Simulation summary

| Crystal | Space group | Case | Functional | Remark | Result |
|---|---|---|---|---|---|
| rhombohedral Rb2CaSe2O8 | R-3m, no. 166 | - | HSE06+BSE | - | binding energy of the lowest direct exciton 1.774 eV; refractive index at 589 nm with excitons 1.744 |
| trigonal zinc rhodium fluoride (ZnRhF6) | P3, no. 143 | - | DFT-r2SCAN | - | density 4.823 g/cm³; mean distance to the nearest neighbour 1.922 Å; lattice constant a 4.972 Å; lattice constant c 13.62 Å |
| CrIrGa | P3m1 | - | DFT (LDA) | doubtful | density of states within about 0.2 eV of the Fermi level 0.745 states/eV per atom; spin polarisation near the Fermi level 64.78 %; largest spin moment on one atom 2.458 μB |
| Pd5Bi | Cmme | +1.5% uniaxial strain along [100] | DFT-r2SCAN | - | density of states within about 0.4 eV of the Fermi level 0.690 states/eV per atom; energy relative to the unstrained cell 1.179 meV/atom; uniaxial stress, positive in tension 1.460 GPa |
| monoclinic Co3CuSe4S4 | C2/m, no. 12 | +4.5% [010]/[100] shear strain | DFT-HSE06 | - | computed band gap 0.00 eV |
| CAuClSe | Cmcm | -1.5% biaxial strain in the (010) plane | r²SCAN+rVV10 | - | hole mass (harmonic mean over directions) 1.198 m_e |
| triclinic strontium scandium ruthenium oxide (Sr2ScRuO6) | P-1, no. 2 | using the Sr2LaRuO6 cell parameters | DFT-HSE06 | - | onset of strong absorption (10 per μm) 3.358 eV; reflectance at 589 nm 17.96 %; refractive index at 589 nm 2.471; extinction coefficient at 589 nm 0.000; refractive index at 193 nm 2.409; extinction coefficient at 193 nm 1.004 |
| tetragonal MnFe2PtPd2 intermetallic | P4mm, no. 99 | - | HSE03 | - | density of states within about 0.4 eV of the Fermi level 0.421 states/eV per atom; largest spin moment on one atom 4.301 μB |
| cubic NbCu7 intermetallic | Fm-3m, no. 225 | biaxially strained by -1.6% in the (001) plane | DFT-PBEsol | - | mean distance to the nearest neighbour 2.558 Å; shortest distance from Cu to its first shell of neighbours 2.558 Å; longest distance from Cu to its first shell of neighbours 2.609 Å |
| trigonal Mo2SSeTe2 | P3m1, no. 156 | - | DFT (LDA) | doubtful: it includes the strain energy of another functional's geometry | formation energy -0.54 eV per atom |
| monoclinic C8H32B6CrO2 | P21/c, no. 14 | under an applied pressure of 6 GPa | TASK | not the ground state; doubtful: the run may have ended in a false, metastable or unconverged electronic or spin state | electron effective mass 5.75 electron masses |
| In2TaNbO8 | P2 | - | WC | doubtful: it includes the strain energy of another functional's geometry | formation energy -2.38 eV per atom |
| orthorhombic Hg4SiGe3 | Pmm2, no. 25 | - | DFT-r2SCAN | - | density of states within about 0.2 eV of the Fermi level 0.483 states/eV per atom |
| trigonal Ta2Mo2S7Te | P3m1, no. 156 | - | HSE06+D3(BJ) | doubtful: it includes the strain energy of another functional's geometry | formation energy -1.02 eV per atom |
| monoclinic titanium platinum sulfide (TiPtS4) | P2/m, no. 10 | - | r²SCAN+D3(BJ) | - | lattice constant a 5.644 Å; lattice constant b 3.483 Å; lattice constant c 5.830 Å; density 5.381 g/cm³; mean distance to the nearest neighbour 2.403 Å; β of the conventional cell 91.41 ° |
| Ge3S2Te4 | P3m1 | at 2 GPa | r²SCAN+rVV10 | - | density of states within about 0.2 eV of the Fermi level 0.581 states/eV per atom |
| rhombohedral common salt | R3m, no. 160 | biaxially strained by +3% in the (11-20) plane | DFT-PBEsol | - | energy relative to the unstrained cell 1.930 meV/atom; mean in-plane stress, positive in tension 0.512 GPa |
| RbVBr6 | F-43m | - | DFT-HSE06 | - | volume 37.0 Å³ per atom |
| rhombohedral beryllium mercury zinc sulfide (BeHgZn2S4) | R3m, no. 160 | - | PET-OMAD-S (machine-learned potential) | - | elastic constant C44 21.90 GPa; Poisson's ratio (Hill average) 0.334; longitudinal speed of sound in a polycrystal 4.633 km/s; transverse speed of sound in a polycrystal 2.313 km/s; elastic Debye temperature 288.4 K |
| Mo2CrTiN4 | P-3m1 | - | PBEsol+DMFT | - | largest lasting moment of a d shell in the paramagnet 1.237 μB; largest instantaneous moment of a d shell 2.216 μB; mass enhancement of the quasiparticles 1.975 |
| orthorhombic molybdenum titanium vanadium selenide (Mo2TiVSe8) | Pmm2, no. 25 | - | r²SCAN+D3(BJ) | - | formation energy -0.82 eV per atom |
| tetragonal Rh6CuNiGa8 intermetallic | I4/mmm, no. 139 | - | MACE-MPA-0 (machine-learned potential) | - | formation energy -0.56 eV per atom |
| tetragonal In2SSe2 | I41md, no. 109 | under an applied pressure of 2 GPa | DFT-HSE06 | - | lattice constant a 7.304 Å; lattice constant c 11.72 Å; density 4.457 g/cm³; mean distance to the nearest neighbour 2.467 Å; mean distance from the In site to its 4 nearest neighbours 2.556 Å |
| Ti7Mo6 | R-3m | +1.5% biaxial strain in the (0001) plane | EAM (force field) | - | volume 18.2 Å³ per atom |